| crystal | case | method | remark | reactant complex energy with respect to the isolated molecule and the empty glass [eV] |
|---|---|---|---|---|
| vitreous GeSe | reaction Ge-Se + CH3OH → Ge-OCH3 + H-Se of one molecule with one Ge-Se bond, one selected typical bond of 2.4 Å, first shell of 2 Se and 2 Ge around the attacked Ge and 2 Ge around the departing Se, whose bond angle is 96° | rev-vdW-DF2 on r2SCAN+rVV10 geometries | not checked against measurements; a learned potential made the glass | -0.71 |
| borophosphosilicate glass with a 3:2:14 molar ratio of boron to phosphorus to silicon (model composition Si₂₈B₆P₄O₇₅) | reaction B-O + HBr → B-Br + H-O of one molecule with one B-O bond, at a representative 1.36 Å B–O bond, attacked B coordinated by 3 O, leaving O by 1 B and 1 Si, B–O–Si angle 137° | r2SCAN on r2SCAN+rVV10 geometries | not checked against measurements; the glass is a bond-switching model | 0.48 |